According to r²SCAN, LaAu2ZnCd (F222) has a density of 10.63 g cm⁻³, an average nearest-neighbor distance of 2.861 Å, a mean separation ⟨d⟩ between zinc and its 8 closest neighbors of 2.852 Å and a mean separation ⟨d⟩ between cadmium and its 8 closest neighbors of 2.852 Å.
According to PBEsol, FeNi2CuN (P4/mmm) has a mean atomic volume of 10 Å^3/atom.
At the PET-MAD-S 1.6+D3(BJ) (machine-learned potential) level, MgHfF6 (Fm-3m) shows a ΔH_f of -4.0 eV per atom.
At the PBEsol level, B20-type MnGe shows a mean atomic volume of 13 Å^3/atom.
According to LDA, C54 TiSi2 (-2.4% strain applied along the [100] axis) has a density of states N(E) averaged over approximately E_F ± 0.2 eV of 0.378 states/eV per atom.
At the PBEsol level, Cs2PuBr6 (P-3m1) (remark: doubtful: the gap is so narrow that the bands may be inverted) shows an average electron effective mass of 2.49 m_e.
At the PBEsol+U level, SrVNO2 (P4mm) shows a mean atomic volume of 12 Å^3/atom.
At the LDA level, NbTiAl (Imma) shows a density of states N(E) averaged over approximately E_F ± 0.2 eV of 0.955 states/eV per atom.
According to HSE06, NiAgAl (Cmcm) (remark: doubtful: it relaxed to a cell whose proportions differ from the given one's by over 8%) has a lowest zone-center optical phonon frequency (negative if imaginary) of 68.57 cm-1.
At the SCAN0 level, Y2ScInN4 (P4mm) shows a calculated bandgap of 2.5 eV.
At the HSE06 level, LiCa2AgBr6 (R3) (+4.5% strain applied along the [1-100] axis) shows a mean atomic volume of 30 Å^3/atom.
At the PET-MAD-S 1.6 (machine-learned potential) level, ordered Hg0.5Mg0.5Se0.75Te0.25 (P-4m2) (biaxial ε_∥ = +1.6%, (100) plane) shows a lowest zone-center optical phonon frequency (negative if imaginary) of 15.36 cm-1.
According to r²SCAN, Mo2PtRh (P4/mmm) has a calculated bandgap of 0.0 eV.
According to r²SCAN, LaAuGa6 (P4/mmm) (-2% biaxial strain in the (100) plane) has a unit-cell edge length c of 7.556 Å, a density of 8.110 g cm⁻³, an average nearest-neighbor distance of 2.623 Å, a shortest Au–neighbor distance in the first coordination shell of 2.602 Å, a maximum distance from Au to its first-shell neighbors of 2.657 Å and a lattice strain perpendicular to the (100) planes of 2.127 %.
According to SevenNet-l3i5 (machine-learned potential), Sc2AlN3 (Immm) (+3.6% strain applied along the [010] axis) has an energy difference ΔE with respect to the unstrained lattice of 9.926 meV per atom and a uniaxial stress σ (positive in tension) of 8.033 GPa.
At the LDA level, TiIrHgAl (F-43m) shows a density of states N(E) averaged over approximately E_F ± 0.2 eV of 0.545 states/eV per atom and a mean magnitude of the group velocity on the Fermi surface of 2.528 10⁵ m/s.
At the LDA level, Ba2CdSeO6 (Fm-3m) shows a G_VRH of 71.33 GPa, a Young's modulus E in the Hill approximation of 183.2 GPa, a second-order elastic constant C11 of 234.8 GPa, a second-order elastic constant C12 of 95.25 GPa, a second-order elastic constant C44 of 72.37 GPa and a polycrystalline Poisson's ratio ν (Hill average) of 0.285.
At the PBEsol level, chalcopyrite MgGeSb2 shows a ΔH_f of 0.0 eV per atom.
At the r²SCAN level, BeZn3Te4 (R3m) shows a static dielectric constant κ of 10.
According to r2SCAN+rVV10, ordered Sn0.625Si0.375 (Cm) has a mean atomic volume of 29 Å^3/atom.
At the r²SCAN level, Rh2Co3Ni (C2/m) (-1% strain applied along the [001] axis) shows a density of states N(E) averaged over approximately E_F ± 0.2 eV of 0.883 states/eV per atom, a spin polarisation of the electronic states near the Fermi level of -59.55 %, a max. atomic spin moment m_s of 2.086 μB, an energy difference ΔE with respect to the unstrained lattice of 0.725 meV per atom and a uniaxial stress σ (positive in tension) of -1.722 GPa.
According to MEAM (force field), Mn5Fe (P-62m) (+3.38% shear strain between [11-20] and [1-100]) (remark: without LO-TO splitting) has a highest Γ-point phonon frequency of 238 cm-1.
At the PBEsol level, Mg2Zn2STeSe2 (Pmm2) shows a mean atomic volume of 25 Å^3/atom.
According to PBEsol, ordered Mg0.25Cd0.75S0.75Se0.25 (Cm) has an average electron effective mass of 0.14 m_e.
According to SCAN, LiGaC (F-43m) has an average electron effective mass of 0.29 m_e.
According to BLYP, TiNH (F-43m) has a ΔH_f of -1.0 eV per atom.
At the PBEsol level, IrRh3P4S4 (R3) (remark: doubtful) shows an average electron effective mass of 1.21 m_e.
At the HSE06 level, Cs3RbTe2 (P-4m2) (-0.75% biaxial strain in the (001) plane) shows a mean atomic volume of 58 Å^3/atom.
According to PBEsol, ordered GaP0.2As0.8 (I-4m2) (fixed In5PAs4 cell) has a lowest zone-center optical phonon frequency (negative if imaginary) of 53.75 cm-1.
At the r²SCAN level, Cs2TiBr5I (I4mm) (biaxial ε_∥ = +1%, (110) plane) (remark: without LO-TO splitting) shows a highest Γ-point phonon frequency of 256 cm-1.
At the PBEsol level, Ru2Ni (P-3m1) (biaxial ε_∥ = +2.4%, (0001) plane) shows a mean atomic volume of 13 Å^3/atom.
At the PET-OMAD-S (machine-learned potential) level, stannite-type Cu2ZnSiTe4 (-1.5% strain applied along the [110] axis) shows an energy difference ΔE with respect to the unstrained lattice of 1.180 meV per atom and a uniaxial stress σ (positive in tension) of -0.956 GPa.